Computed values

HSE06 run on monoclinic HfO2, hafnium-site osmium, net magnetization 1 μB (q = +3), 2 μB (q = +2) (remark: such energies were too low in their lab check) finished: classical (Franck-Condon) emission energy for radiative electron capture at charge +3 = 4.38 eV